DD-PBE0 on HSE06 geometries run on monoclinic Ga₂O₃, pair made of an Al-for-Ga substitution and a Ca-for-Ga substitution, charge 0, spin 1/2, on the Ga site with 6 O at a mean 2.00 Å and the Ga site with 6 O at a mean 2.00 Å, about C1 symmetry, nucleus: Ga with 4 O at 1.83 to 1.87 Å, 4.19 Å from the atom with the most spin (remark: the isotropic part lacks core polarization) finished: Fermi contact term for ⁶⁹Ga = -6.60 MHz, anisotropic part (A∥ − a_iso)/2 of the ⁶⁹Ga hyperfine interaction = 1.69 MHz
HSE06 run on wurtzite GaN, pair made of a B-for-Ga substitution and a Sc-for-Ga substitution, charge +1, spin 1/2, about Cs symmetry, nucleus: Ga with 4 N at 1.92 to 1.94 Å, 1.94 Å from the atom with the most spin, mean of 2 alike (remark: the isotropic part lacks core polarization) finished: Fermi contact term for ⁶⁹Ga = -103 MHz, anisotropic part (A∥ − a_iso)/2 of the ⁶⁹Ga hyperfine interaction = -0.95 MHz
r2SCAN on HSE06 geometries run on zinc-blende GaAs (#216), pair made of an O-for-As substitution and a Si-for-Ga substitution, charge -1, spin 1/2, about Cs symmetry, nucleus: Ga with 3 As at 2.53 to 2.69 Å and 1 Ga at 2.84 Å, with the most spin, mean of 2 alike (remark: this charge is never the stable one; the isotropic part lacks core polarization; in a test radical the isotropic part was over 25% off the all-electron value) finished: Fermi contact term for ⁶⁹Ga = 2464 MHz, anisotropic part (A∥ − a_iso)/2 of the ⁶⁹Ga hyperfine interaction = 18.3 MHz